Computed values

## cubic MgO (magnesium oxide) (#225), copper incorporated on the magnesium sublattice, uncharged, spin magnetic moment 1 μ_B
DFT-r2SCAN results
distance of the copper atom from its nominal lattice position: 0.00 angstrom